First-principles data

When Sr_Si in 4H-carborundum (space group P63mc) (4H phase, silicon k position, q = -2, orientation-averaged, no scattering by free electrons or holes) is calculated with HSE06 (partly with r²SCAN force constants) + T-matrix and Boltzmann transport (remark: the same calculation in r2SCAN missed its lab check on dopants that give free carriers; the defect's scattering is probably a little low; may not be converged in the phonon mesh; from a small supercell, whose images affect the defect strongly), the 300 K lattice thermal conductivity at a defect density of 1E17 cm-3 is 467 W m⁻¹ K⁻¹, the phononic thermal conductivity at 300 K with 1 × 10¹⁸ defects per cubic centimeter is 440 W m⁻¹ K⁻¹, the κ_lat(300 K) at a defect concentration of 1×10¹⁹ cm⁻³ is 332 W m⁻¹ K⁻¹ and the kph (300 K, defect conc. 1e20 cm⁻³) is 147 W m⁻¹ K⁻¹.